Computed values

With EV93, we obtain for Cs<sub>Ba</sub> (8-fold site) in Ba<sub>4</sub>IrO<sub>6</sub> [R-3c] (sublattice concentration 1/16) a net spin magnetisation per cell of 4.996 Bohr magnetons and a largest local magnetic moment (spin contribution) of 0.796 Bohr magnetons.
With WC, we obtain for Br<sub>S</sub> (site 1 of 5) in a sheet of TiMo<sub>2</sub>S<sub>5</sub>Se (sublattice concentration 1/15) (remark: doubtful) a work function of 5.74 eV.
With PET-MAD-S 1.6 (machine-learned potential), we obtain for the (100) surface of TlHF2 [I4/mcm] (8.8 Å film) a specific surface energy of 0.19 J m-2.
Calculations on Co<sub>2</sub>PdAl<sub>3</sub> (110) [P4/mmm] (5.9 Å thick film) with r²SCAN yield a density of states within about 0.2 eV of the Fermi energy of 0.431 states/eV per atom, a spin polarisation near the Fermi level of 5.28 % and a largest local magnetic moment (spin contribution) of 1.157 Bohr magnetons.
With r²SCAN+rVV10, we obtain for AgCuGa<sub>4</sub> [P4/mmm] a density of states within about 0.4 eV of the Fermi energy of 0.279 states/eV per atom.
With SevenNet-0 (machine-learned potential), we obtain for In<sub>Al</sub> (14-fold site) in ScTiNi<sub>4</sub>Al<sub>2</sub> [P4/mmm] (sublattice concentration 1/8) a substitution energy of 0.51 eV.
With HISS, we obtain for a neutral Al-on-Ru antisite (site 1 of 2) in Ru3RhAl4 [I4/mmm] (40-atom cell) a density of states within about 0.4 eV of the Fermi energy of 0.270 states/eV per atom.
With r²SCAN+SOC, we obtain for In<sub>Ga</sub> (site 2 of 3) in Ca<sub>2</sub>Zn<sub>3</sub>Ga<sub>4</sub>Si [C222] (sublattice concentration 1/12) (remark: doubtful: it includes the strain energy of another functional's geometry) a substitution energy of 0.23 eV.
Calculations on Pb substituting for Sn (site 2 of 3) in LuMn6Sn6 [P6/mmm] (1 in 18) with GGA-PBEsol yield a density of states within about 0.4 eV of the Fermi energy of 0.585 states/eV per atom, a spin polarisation near the Fermi level of -9.91 %, a net spin magnetisation per cell of 37.33 Bohr magnetons and a largest local magnetic moment (spin contribution) of 2.276 Bohr magnetons.
Calculations on the (110) surface of Fr2TlAlF6 [Fm-3m] (9.6 Å film) with HISS yield a theoretical bandgap of 5.81 eV.
Calculations on LaYRuCu (110) [F-43m] (7.3 Å thick film) with r²SCAN yield a specific surface energy of 1.08 J m-2.
With GGA-PBEsol, we obtain for Sc<sub>3</sub>ZnAl<sub>3</sub>Ge<sub>2</sub> (10-10) [P-62m] (5.9 Å thick film) (remark: doubtful) a work function of 3.41 eV.